vdW-DF2 gives barium gallium oxide (Ba2Ga2O5) (Imma, no. 74) a calculated minimum direct band gap of 1.110 eV.